Calculated properties

We ran WC on Hf incorporated on the Ta sublattice in TaCu₂ (P6/mmm) (1 of 12 replaced) and found that its DOS within ~0.4 eV of E_F is 0.310 states/eV per atom.
We ran OFR2 on Pb substituting for Au in beta-Ti3Au (Pm-3n) (1 in 8) (remark: doubtful: it includes the strain energy of another functional's geometry) and found that its substitutional energy is 0.98 eV.
When a sheet of MgGeO3 (P21/m) (2 layers) is calculated with rev-vdW-DF2, the conduction band minimum below the vacuum level is 4.92 eV.
When Ga₅N₃As₂ (C2) is calculated with r2SCAN, the atomic volume is 15.1 Å³/atom.
We ran PBEsol+DMFT on Ba3Mn2S6 (Fmmm) and found that its largest local d moment surviving at long times in the paramagnet is 3.650 Bohr magnetons and its instantaneous d-shell moment (maximum over sites) is 3.817 Bohr magnetons.
When neutral Ca on the Pt site (next to 2 Ca and 5 La) in CaLa₃Pt₂ (Pmc2₁) (24-atom cell, chemical potentials of the pure elements) is calculated with MACE-MPA-0 (machine-learned potential), the defect formation enthalpy ΔH_f is 4.12 eV.
We ran MACE-MPA-0 (machine-learned potential) on the HfZr₄Zn (1 1 0) surface (P4/mmm) (8.9 Å thick layer) and found that its surface formation energy is 1.47 J m⁻².
When Ta₂Ti₃Pt₃ (Cmmm) is calculated with r2SCAN, the DOS within ~0.4 eV of E_F is 0.941 states/eV per atom and the energy relative to the composition-weighted average of Ta₅Pt₃ and Ti₅Pt₃ in their Cmmm forms is 12.09 meV atom⁻¹.
We ran PET-OMat-S (machine-learned potential) on a neutral Co-on-Al antisite (next to 6 Al, 6 Co and 2 Ir) in IrCo4Al5 (Cmmm) (40-atom cell, from the pure elements) and found that its defect formation enthalpy ΔH_f is 1.81 eV.
When BaFeCuGa5 (C2/m) is calculated with PET-OMat-S (machine-learned potential), the incompressibility is 56 GPa.
When the (110) surface of VCrRuGa (F-43m) (6.3 Å film) is calculated with SCAN+rVV10 (remark: doubtful: it includes the strain energy of another functional's geometry), the surface formation energy is 2.48 J m⁻².
We ran LDA on a (001) film of TiRh (about 8 Å thick, with Ir for the outermost Rh) and found that its DOS within ~0.2 eV of E_F is 0.805 states/eV per atom.